Computed values

Compound  System  Functional  Remark  Result
TiN(100) + 2.8 Cl/nm² (adsorbed on the bare surface)  reaction Cl(g) → Cl(surface), surface unit cell of 0.71 nm²  rev-vdW-DF2//r2SCAN+rVV10  not checked against measurements  coverage-averaged reaction energy, 0 → this coverage -3.82 eV
initially bare Al(100), after adsorbing 0.8 O per nm²  reaction O(g) → O(surface), 1.27 nm² cell  RPBE//r2SCAN+rVV10  r2SCAN+rVV10 missed its lab check; a rebuilt layer, which a real surface needn't reach  coverage-averaged reaction energy, 0 → this coverage -6.59 eV
initially clean monoclinic ZrO$_2$($\bar{1}$11) with 5.3 HCl per nm² adsorbed  reaction HCl(g) → HCl(surface, split or whole), surface unit cell of 1.33 nm²  rev-vdW-DF2//r2SCAN+rVV10  not checked against measurements; a rebuilt layer, which a real surface needn't reach  coverage-averaged reaction energy, 0 → this coverage -1.49 eV; ΔE$_r$ averaged over the coverage interval starting at 3.0 nm⁻² and ending at this coverage -1.22 eV
rearranged, initially bare m-HfO$_2$(001) slab with O replaced at an areal density of 0.9 nm⁻² by 2 Cl per O  reaction O(surface) + Cl2(g) → 2 Cl(surface) + 1/2 O2(g), surface unit cell of 1.05 nm²  HSE06//r2SCAN+rVV10  not checked against measurements  coverage-averaged reaction energy, 0 → this coverage -1.94 eV
HCl-treated Al$_2$O$_3$(0001) (alpha phase, bare before treatment, 5.1 molecules adsorbed per nm²)  reaction HCl(g) → HCl(surface, split or whole), surface unit cell of 1.37 nm²  RPBE//r2SCAN+rVV10  not checked against measurements  coverage-averaged reaction energy, 0 → this coverage -1.59 eV; ΔE$_r$ averaged over the coverage interval starting at 2.9 nm⁻² and ending at this coverage -1.40 eV
initially bare Pt(111), after adsorbing 5.0 Br per nm²  reaction Br(g) → Br(surface), 0.80 nm² cell  r2SCAN+rVV10  this method missed its lab check; r2SCAN+rVV10's magnetism here may be an artefact  coverage-averaged reaction energy, 0 → this coverage -2.80 eV
initially bare CoSi2(111), ending in a Si-Co-Si trilayer, after adsorbing 12.8 F per nm²  reaction HF(g) → F(surface) + 1/2 H2(g), 1.10 nm² cell  rev-vdW-DF2//r2SCAN+rVV10  not checked against measurements; a rebuilt layer, which a real surface needn't reach  coverage-averaged reaction energy, 0 → this coverage -1.30 eV
Si(110) terminated with 1 ML H (one per top Si atom) and loaded with 0.8 HCl/nm²  reaction HCl(g) → HCl(surface, split or whole), surface unit cell of 1.25 nm²  r2SCAN+rVV10  this method missed its lab check on metals; a rebuilt layer, which a real surface needn't reach  coverage-averaged reaction energy, 0 → this coverage -0.46 eV